DFT results

RPBE on rescaled r2SCAN geometries gives Cl in an interstitial position in RuSi (space group Pm3̄m, No. 221) (p(HCl) = p(H₂) = 1 bar, assuming no compound formation) (remark: not checked against measurements; the small cell strains the interstitial, raising its energy) a log10 of the solubility in Cl atoms per host atom (100 °C) of -133.4, a log10 of the solubility in Cl atoms per host atom (400 °C) of -76.2 and a log10 of the solubility in Cl atoms per host atom (800 °C) of -49.6.
HSE06 gives a threefold-coordinated Si atom bonded to two Ge and one O close to the interface between a HfO₂/SiO₂ bilayer and Si₀.₇₅Ge₀.₂₅(001) epitaxially strained to Si (0.4 Å into the Si0.75Ge0.25 from interface 4, the lower (001) face of Si0.75Ge0.25 against SiO2, total charge +1, reaction: Si-H + H in a bond of the channel → bare Si + H2) (remark: one path at one site in one model; this method missed its lab check) an energy of the initial state relative to the neutral dangling bond alone, H2 in the gas and a hole at the valence edge of Si0.75Ge0.25 of -0.49 eV, an energy of the transition state relative to the neutral dangling bond alone, H2 in the gas and a hole at the valence edge of Si0.75Ge0.25 of 0.76 eV and an energy of the final state relative to the neutral dangling bond alone, H2 in the gas and a hole at the valence edge of Si0.75Ge0.25 of -0.07 eV.
RPBE//rev-vdW-DF2 predicts that the reaction Ta(CH3O)(NH)* → Ta(CH3O)N* + H* on N-terminated ε-TaN(10-11) (remark: this method puts whole depositions too far uphill) has a reaction energy (each species adsorbed separately) of -0.54 eV.
r2SCAN ΔSCF on HSE06 geometries predicts that a Hf atom (bonded to 5 O at 1.95 to 2.26 Å; 2.1 Å from the defect's centre; 0.4 Å into the amorphous HfO2 from the interface) at an O vacancy (charge 0; 0.3 Å into the amorphous Al2O3 from the interface) in a stack of a-HfO₂ on a-Al₂O₃ (remark: atoms' shifts narrowly missed their lab check; one small model of the interface; the frozen core made Hf's shifts 21% too large in test molecules) has a core-level Hf 4f binding-energy shift (relative to the same atom without the defect) of -0.62 eV.